DFT results

DFT-PBEsol predicts that Au1 In1 S2 (space group R-3m) (uniaxially strained by -1% along [0001]) has an energy relative to the unstrained cell of 1.382 meV/atom and a uniaxial stress, positive in tension of -1.873 GPa.